Calculated properties

YbAuSb [P63mc, hexagonal]; DFT (r2SCAN); resistivity × MFP, worst axis 185 ×10⁻¹⁶ Ω m²
Sr4MnTiO8 [Cmmm, orthorhombic]; hybrid DFT (HSE06); theoretical energy band gap 3.27 eV
TlEuPS4 [Pnma, orthorhombic]; r²SCAN+rVV10; elastic constant C11 32.3 GPa; elastic constant C12 15.3 GPa; elastic constant C13 31.5 GPa; elastic constant C22 68.9 GPa; elastic constant C23 16.3 GPa; elastic constant C33 48.1 GPa
Ag3NiF6 [P21/c, monoclinic]; r²SCAN+U; nickel electric field gradient (V_zz) -3.31 ×10²¹ V/m²; electric field gradient asymmetry η at the nickel nucleus 0.07; abs(C_Q) for Ni 13.0 MHz; highest pure quadrupole resonance frequency of nickel 6.48 MHz